Calculated properties

- HfSn2GeO8 (No. 71): GGA-PBE electron band mass 0.26 m_e
- Au2O3(010) surface (No. 43), 6.4 Å thick: r²SCAN calculated E_gap 0.34 eV
- Sb3GaSe4Te2 (Cm), sheet, 1 layer: PBE+D3(BJ) ⟨d_NN⟩ 2.776 Å, thickness t measured between outermost atomic centres 6.811 Å, a-axis length 4.027 Å, unit-cell edge length b 6.945 Å
- CaCd2P2(11-20) surface (No. 164), 4.3 Å thick: r²SCAN ionization potential 4.80 eV
- Heusler VCo2Sn: AM05 (remark: doubtful) average DOS within approximately ±0.4 eV of the Fermi level 0.994 states/eV per atom, spin polarization P close to the Fermi level 36.67 %
- cubic ZrN: revTPSS average DOS within approximately ±0.4 eV of the Fermi level 0.332 states/eV per atom
- VO2(B): HSE03 net magnetization 0.33 μB/atom
- In3Al2GaN6 (P31m), neutral Ga-on-Al antisite, 36-atom cell, from the pure elements: GGA-PBEsol E_f 1.65 eV
- CoCuGeSi(010) surface (No. 31), 11.3 Å thick: DFT-LDA average DOS within approximately ±0.2 eV of the Fermi level 0.607 states/eV per atom
- Ta3Ge2Si4 (C222), (001) surface, 19.9 Å film: PET-OMat-S (machine-learned potential) E_surf 2.07 J m-2
- Sn3C2Ge(11-20) surface (No. 156), 3.8 Å thick: GGA-PBEsol electron affinity (EA) 4.15 eV
- γ-GaSe (R3m), sheet, 1 layer: rev-vdW-DF2 electron affinity (EA) 4.13 eV; vs lab value: GaSe (phase not stated): electron affinity 3.35 eV
- CsRb2TaO8 (No. 121): r²SCAN polycrystalline shear wave velocity 1.721 km s⁻¹, Debye temperature Θ_D from the average sound velocity 220.1 K
- HfTiC2 (P4/mmm): DFT-LDA (remark: doubtful: it includes the strain energy of another functional's geometry) heat of formation -0.91 eV per atom
- AuTl2(101) surface (No. 140), 6.7 Å thick: GGA-PBEsol calculated E_gap 0.00 eV; vs lab value: bulk AuTl2 (CuAl2 type (C16), metastable, I4/mcm): band gap 0 eV (a metal, no gap)
- anatase-type ZrO2(110) surface, 4.2 Å thick: GGA-PBEsol E_surf 1.79 J m-2; vs lab value: ZrO2 (monoclinic, P21/c): mean surface energy 1.9 J/m² (surface enthalpy, derived from calorimetric data)